First-principles data

Q: What does HSE06+D3(BJ) give for Sc3CF3 (R-3) (remark: doubtful: it includes the strain energy of another functional's geometry)?
A: The ΔE_f is -2.63 eV atom⁻¹.

Task: estimate the revTPSS result for a neutral Al vacancy (next to 1 As and 3 P) in In2AlP2As (Cm) (36-atom cell, from the pure elements) (remark: doubtful: it includes the strain energy of another functional's geometry).
Answer: E_form 3.39 eV

Task: estimate the SevenNet-0 (machine-learned potential) result for the (100) surface of CaFeO2Cl (C2/m) (18.7 Å film) (remark: not the ground state).
Answer: surface formation energy 0.70 J/m2

Q: What does DFT-HSE06 give for ordered Hf2Mo0.5W0.5Si2 (#83)?
A: The calculated VBM–CBM gap is 0.00 eV.